First-principles data

orthorhombic Sc₂Ni₄BCSi₂ (Amm2)
functional: PET-OMat-S (machine-learned potential)
lowest optical phonon frequency at Γ (imaginary shown as negative): 119.4 cm⁻¹